First-principles data

AuRhO2 in P63/mmc | PBEsol | elastic constant C13: 165.8 GPa | elastic constant C33: 379.7 GPa | elastic constant C44: 32.22 GPa | polycrystalline Poisson's ratio ν (Hill average): 0.381 | vL (polycrystal): 4.848 km s⁻¹ | vt (polycrystal): 2.123 km s⁻¹
TaNiGa in I4mm, No. 107 | HSE06 | elastic constant C13: 158.3 GPa | elastic constant C33: 248.9 GPa | elastic constant C44: 118.8 GPa | polycrystalline Poisson's ratio ν (Hill average): 0.314 | vL (polycrystal): 4.954 km s⁻¹ | vt (polycrystal): 2.580 km s⁻¹
La2SrSnO6 in R-3 | LDA | elastic constant C13: 45.41 GPa | elastic constant C33: 144.0 GPa | elastic constant C44: 38.78 GPa | polycrystalline Poisson's ratio ν (Hill average): 0.296 | vL (polycrystal): 5.130 km s⁻¹ | vt (polycrystal): 2.762 km s⁻¹
ZrNbVN3 in P6322 | PBEsol | elastic constant C13: 172.3 GPa | elastic constant C33: 666.3 GPa | elastic constant C44: 195.2 GPa | maximum spin magnetic moment on a single atom: 0.180 μ_B | polycrystalline Poisson's ratio ν (Hill average): 0.262 | vL (polycrystal): 8.323 km s⁻¹
SrHOBr in P63mc | PBEsol | elastic constant C13: 20.14 GPa | elastic constant C33: 62.50 GPa | elastic constant C44: 10.02 GPa | polycrystalline Poisson's ratio ν (Hill average): 0.323 | vL (polycrystal): 3.800 km s⁻¹ | vt (polycrystal): 1.942 km s⁻¹
VRu2Zn in P4/mmm, No. 123 | PBEsol | elastic constant C13: 197.8 GPa | elastic constant C33: 293.1 GPa | elastic constant C44: 96.46 GPa | orientationally averaged unscreened plasma frequency: 4.883 eV | unscreened plasma energy in the basal plane: 5.481 eV | unscreened plasma frequency along c: 3.383 eV
ZrTi2Pd in P4/mmm, No. 123 | PBEsol | elastic constant C13: 104.2 GPa | elastic constant C33: 157.5 GPa | elastic constant C44: 80.20 GPa | orientationally averaged unscreened plasma frequency: 3.941 eV | unscreened plasma energy in the basal plane: 4.356 eV | unscreened plasma frequency along c: 2.941 eV
TiZn2Ga in P4/mmm | HSE06 | elastic constant C13: 65.13 GPa | elastic constant C33: 188.2 GPa | elastic constant C44: 83.03 GPa | polycrystalline Poisson's ratio ν (Hill average): 0.224 | vL (polycrystal): 5.536 km s⁻¹ | vt (polycrystal): 3.300 km s⁻¹